## lithium thiogallate (I4̄2d)
vdW-DF3-opt2 results
average electron effective mass: 0.34 m_0

## ordered Sb₂S₀.₅Se₀.₅Te₂, two-dimensional crystal, uniaxial Δa/a_0 = +1%, with a the shortest lattice vector
GGA-PBEsol results
average electron effective mass: 0.11 m_0

## orthorhombic mercuric oxide, -2.4% uniaxial deformation along [010], cell otherwise fixed
optB88-vdW results
average electron effective mass: 1.22 m_0

## NaSrHgBi intermetallic (F4̄3m)
LDA results
average electron effective mass: 0.15 m_0

## NaAg₃HfTe₄ (sodium silver hafnium telluride) (P4̄3m), +2.4% uniaxial deformation along [001], cell otherwise fixed
GLLB-SC results
average electron effective mass: 0.33 m_0

## HfCl4 (P2/c)
LDA results
average electron effective mass: 2.48 m_0

## CdPbSSe (Cm)
r²SCAN results
average electron effective mass: 0.17 m_0

## KSrP (potassium strontium phosphide) (P4/nmm)
r²SCAN results
average electron effective mass: 0.30 m_0

## C₃BrN (P2₁/m), under 4 GPa
PBEsol+D3 results
average electron effective mass: 0.73 m_0

## C₆H₆BrN (P2₁/m), under 6 GPa
r2SCAN+rVV10 results
average electron effective mass: 2.52 m_0

## Ba₃Ti₂O₇ (barium titanium oxide) (Imm2)
rSCAN results
average electron effective mass: 0.93 m_0

## ordered Zr₀.₅Ti₀.₅PdSi (R3m)
LDA results
average electron effective mass: 0.88 m_0

## tin monosulfide (P2₁/m)
rev-vdW-DF2 results
average electron effective mass: 0.21 m_0
lab value: SnS (Pnma): electron mass = 0.45 m_e (density-of-states, approximate)

## Hf₂Ti₂SnS₁₀ (hafnium titanium tin sulfide) (C2/m), under biaxial strain of +0.8% in the (100) plane
rev-vdW-DF2 results
average electron effective mass: 0.68 m_0

## Ca₄PbO₅ (calcium lead oxide) (I4)
GGA-PBEsol results
average electron effective mass: 0.88 m_0

## SrPbZr₃O₈ (strontium lead zirconium oxide) (Cm)
LDA results
remark: doubtful
average electron effective mass: 1.51 m_0

## Pb₅ZnSe₆ (lead zinc selenide) (C2/m)
GGA-PBEsol results
remark: doubtful
average electron effective mass: 0.23 m_0

## ordered Mg₀.₂₅Cd₀.₇₅Te (P4̄m2)
TASK results
average electron effective mass: 0.17 m_0

## BaPbSn₂O₆ (barium lead tin oxide) (Pmm2), under biaxial strain of -3% in the (010) plane
GGA-PBEsol results
average electron effective mass: 0.25 m_0

## ordered TiAuAl₀.₅Ga₀.₅ (P4̄m2)
GGA-PBEsol results
remark: doubtful
average electron effective mass: 0.65 m_0

## ZnAl2Se4 (R-3m)
rev-vdW-DF2 results
average electron effective mass: 0.15 m_0

## CdBaAsF (P4/nmm)
LDA results
average electron effective mass: 0.23 m_0

## C₇H₃F₂N (P2₁/m), under 3 GPa
LDA results
remark: doubtful
average electron effective mass: 1.93 m_0

## Zn7STe6 (I-4m2)
GGA-PBEsol results
average electron effective mass: 0.09 m_0

## Ag₇Zr₆F₃₁ (silver zirconium fluoride) (R3̄), +1% uniaxial deformation along [112̄0], cell otherwise fixed
r2SCAN+rVV10+SOC results
average electron effective mass: 0.72 m_0

## BaLa₂MgS₅ (barium lanthanum magnesium sulfide) (I4/mcm)
GGA-PBEsol results
average electron effective mass: 0.46 m_0

## InHF2 (P63/mmc)
GGA-PBEsol results
average electron effective mass: 0.57 m_0

## Au₂BaSiSe₄ (I222)
GGA-PBEsol results
average electron effective mass: 0.25 m_0

## SnB₂ZrO₆ (R3̄)
r²SCAN results
average electron effective mass: 1.17 m_0

## In3AlO6 (Cmc21)
r²SCAN results
average electron effective mass: 0.22 m_0

## Cs₂GeClBr₃ (Immm)
HSE results
average electron effective mass: 0.21 m_0

## AlInS₃ (aluminum indium sulfide) (R3m)
rev-vdW-DF2 results
average electron effective mass: 0.20 m_0